Simulation summary

ordered In0.8Ga0.2P0.6Sb0.4 [R3m, #160], (11-20) plane strained biaxially by -0.8% by PET-OMAD-S (machine-learned potential) -> mean atomic volume 27 Å³ per atom